Bi24TiSb7Te48 (space group Cm, monoclinic); r2SCAN+rVV10; formation energy -0.20 eV/atom
Ca7Sc16SnSe32 (space group C2/m, monoclinic); HSEsol; formation energy -1.98 eV/atom